With PET-MAD-S 1.6 (machine-learned potential), we obtain for CuRh4Hf5 (P4/mmm, No. 123) a lowest Γ-point phonon frequency excluding acoustic modes (imaginary reported as negative) of 31.61 cm-1.